Computed values

Ca8IrAu2 (Cm) by r²SCAN → mean Ca Bader volume 21.0 Å3, mean Ir Bader volume 59.4 Å3, mean Au Bader volume 59.5 Å3
orthorhombic Cs2LiGaBi2 (Ibam) by r2SCAN+rVV10 → mean Cs Bader volume 42.3 Å3, mean Li Bader volume 4.6 Å3, mean Ga Bader volume 21.3 Å3, mean Bi Bader volume 53.3 Å3